{"formula": "Br₆CeSn", "sg": "C2/m", "xc": "r²SCAN+rVV10", "formation energy [eV/atom]": -1.38}
{"formula": "BaPd₉Sr₂", "sg": "R3̄m", "xc": "r2SCAN", "plasma frequency [eV]": 2.54, "rms Fermi velocity [×10⁵ m/s]": 2.30, "resistivity times mean free path [×10⁻¹⁶ Ω m²]": 20.7, "lowest plasma frequency [eV]": 1.87, "highest plasma frequency [eV]": 2.82, "resistivity times mean free path along best axis [×10⁻¹⁶ Ω m²]": 16.5}
{"formula": "CSeY₂", "sg": "P6₃/mmc", "xc": "r2SCAN", "distance to the next valence band [eV]": 0.00}
{"formula": "Ca3Mg2Fe(CO3)6", "sg": "P-1", "xc": "HSE06", "calculated band gap [eV]": 4.12}
{"formula": "BrSe₂Tl₅", "sg": "I4/mcm", "xc": "r²SCAN+rVV10", "gap slope with pressure [meV/GPa]": -132, "calculated gap slope with log volume [eV]": 3.65, "calculated least direct gap slope with log volume [eV]": 3.65, "hydrostatic bulk modulus [GPa]": 27.6}
{"formula": "Co₂S₂Sc₇", "sg": "Imm2", "xc": "r2SCAN", "volume [Å³/atom]": 18.4}
{"formula": "F₆PbZn", "sg": "R3̄", "xc": "r²SCAN shifted to the HSE06 gap", "onset of direct absorption at 1 per μm [eV]": 4.48, "calculated onset above band gap [eV]": 0.39, "onset of direct absorption at 10 per μm [eV]": 5.29, "direct absorption at 589 nm [per μm]": 0.00, "efficiency of an ideal solar cell 0.5 μm thick by direct absorption [%]": 0.0}
{"formula": "CeCsSe₃Sn", "sg": "P2₁/m", "xc": "r²SCAN+rVV10", "electron density of states mass [m_e]": 0.61, "effective density of conduction states at 300 K [per cm³]": 1.2e+19, "distance to the next conduction band of its spin [eV]": 0.53, "distance to the conduction bottom of the other spin [eV]": 0.03, "hole density of states mass [m_e]": 17, "effective density of valence states at 300 K [per cm³]": 1.8e+21}